Simulation summary

According to LAK on r2SCAN geometries, a Ga atom (bonded to 4 O; to 5 O without the defect; 2.47 Å from the defect) at interstitial H (charge +1; as a hydroxyl; nearest metals Ga at 2.3 Å, Ga at 2.4 Å, Ga at 2.5 Å, Ga at 2.6 Å and Ga at 3.4 Å) in amorphous Ga-Zn oxide (Ga:Zn = 5:1) (remark: such values missed their lab check; a learned potential made the glass; includes a lasting rearrangement of the glass) has a quadrupole interaction constant C_Q of the ⁷¹Ga nucleus of -16.7 MHz.

At the r2SCAN+rVV10 level, the reaction O-H* + Ni(dmamp)2 → O-Ni(dmamp)* + Hdmamp (first ligand exchange; dmamp = 1-dimethylamino-2-methyl-2-propoxo) on alpha-cristobalite SiO2 (101) surface, single silanol coverage 4.9 /nm² (1.63 nm² surface cell) (remark: not checked against measurements) shows a pre-reaction adsorption energy, negative when bound of -1.83 eV, a reaction energy with both reactants and products at infinite separation of -0.28 eV, an E_rxn with the gaseous product still adsorbed, relative to the separated reactants of -1.46 eV and an energy of desorption of the gaseous product of 1.18 eV.

According to HSE06-D3(BJ)//r2SCAN+rVV10, the etch step *SbH + HBr(g) → Br (on 1 Ga) + *SbH-H (HBr splitting its H-Br bond; once the site has reacted with 1 HBr) on pristine GaSb(110) (1.58 nm² surface cell) (remark: not checked against measurements; a barrierless path may exist) has an E_act (adsorbed reactants → TS) of 0.71 eV, an E_TS (relative to separated reactants) of -0.09 eV and an activation energy of the reverse reaction of 0.59 eV.

At the rev-vdW-DF2 level, an ordered monolayer of the phosphonic acid C11H23O3P (R-PO(OH)2 → RPO3H* + H*, R = undec-10-enyl, H* on a surface anion) on clean TiO2 anatase (101) (3.45 molecules/nm², 2 per cell) shows a gauche defect count of the molecular tails of 0 per cell, a mean molecule–substrate bond count of 1.5 per molecule and an average O–Ti bond length (molecule–surface) of 2.00 Å.

According to r2SCAN+rVV10, a vacuum-separated Hf0.5Zr0.5O2 (110) slab containing 6 cation planes and constructed from the tetragonal structure (space group P42/nmc) (hkl for a 3.6 × 3.6 × 5.2 Å cell, Hf/Zr planes alternating, 1 × (O → 2 Cl) per face per 26 Å²) (remark: not checked against measurements; the film left that phase as it relaxed, and what it became depends on the search) has a ⟨M–O⟩ bond length of 3-coordinated O at the higher-vacuum-level termination of 2.10 Å, an average Bader charge of O bonded to 3 cations at the surface with the higher vacuum level of -1.31 e, a ⟨M–O⟩ bond length of 4-coordinated O at the higher-vacuum-level termination of 2.24 Å and an average Bader charge of O bonded to 4 cations at the surface with the higher vacuum level of -1.38 e.

At the r2SCAN level, the recoil ejection of I from the surface of (111)-oriented Si slab terminated with one H per top atom and then given 5.2 I-for-H substitutions per nm² (primary knock-on atom I in the topmost position, 1 I–Si bond to the slab, directed along the normal toward vacuum, 1.15 nm² cell, 0 K) (remark: on a coarse k-mesh that may miss the band edges) shows a theoretical energy gap of the slab prior to the recoil event of 1.16 eV.

According to HSE06 on r2SCAN+rVV10 geometries, aluminum and molybdenum co-doped o-HfO2 (Pbcn), dopant contents 6.25% Al and 3.12% Mo of cation sites (unstressed, disorder represented by a single Hf29Al2MoO64 quasirandom cell) (remark: not checked against measurements) has a highest occupied level relative to that of the polar Pca2_1 phase, aligned at the anions of -0.28 eV and a ΔE_C relative to the polar Pca21 phase (aligned at the anions) of 0.00 eV.

At the LAK on r2SCAN geometries level, an O atom (bonded to 3 In and 1 Ga; 3.72 Å from the defect) at interstitial H (charge -1; as H on metal; nearest metals In at 1.8 Å, In at 2.2 Å, Zn at 2.8 Å, In at 3.2 Å and Ga at 3.4 Å) in a-InGaZnO (In:Ga:Zn = 3:2:1) (remark: such values missed their lab check; a learned potential made the glass; usually not the lowest form at this charge) shows a ¹⁷O C_Q of 3.02 MHz.